Computed values

electron-attachment-induced C2H4 loss from gas-phase Mo(C2H4)(CO)3 giving Mo(CO)3⁻ was studied in r2SCAN-D4//ωB97X-D3(BJ) (remark: not checked against measurements), where its thermochemical threshold at 0 K equals -0.01 eV. Within PBE0-D3(BJ)//ωB97X-D3(BJ), the gas-phase ion-pair formation e⁻ + Zn(NEt2) → Zn⁺ + NEt2⁻ + e⁻ (remark: not checked against measurements) is found to have a thermochemical threshold at 0 K of 9.14 eV. the gas-phase dissociative electron attachment e⁻ + BCl2(OMe) → BCl(OMe)⁻ + Cl was studied in CCSD(T)//ωB97X-D3(BJ) (remark: not checked against measurements), where its thermochemical threshold at 0 K equals 4.15 eV. RuBr3⁺ formation from gas-phase RuOBr3 (e⁻ + RuOBr3 → RuBr3⁺ + O + 2e⁻) was studied in ωB97M-V//ωB97X-D3(BJ) (remark: not checked against measurements; a ground state's spin is unsure), where its thermochemical threshold at 0 K equals 13.28 eV. the gas-phase dissociative electron attachment e⁻ + GeMeEt → GeEt + CH3⁻ was studied in PBE0-D3(BJ)//ωB97X-D3(BJ) (remark: not checked against measurements), where its thermochemical threshold at 0 K equals 2.74 eV. the gas-phase ion-pair formation e⁻ + SnMe3(NCO) → SnMe2(NCO)⁺ + CH3⁻ + e⁻ was studied in B2GP-PLYP-D3(BJ)//ωB97X-D3(BJ) (remark: not checked against measurements), where its thermochemical threshold at 0 K equals 9.88 eV. Within ωB97M-V//ωB97X-D3(BJ), the gas-phase dissociative ionization e⁻ + Ru(C4H6)(CO)3 → Ru(CO)3⁺ + 1,3-C4H6 + 2 e⁻ (ligand: butadiene) (remark: not checked against measurements) is found to have a thermochemical threshold at 0 K of 9.93 eV. the gas-phase dissociative electron attachment e⁻ + MoMeF → MoMe⁻ + F was studied in ωB97M-V//ωB97X-D3(BJ) (remark: not checked against measurements), where its thermochemical threshold at 0 K equals 4.64 eV.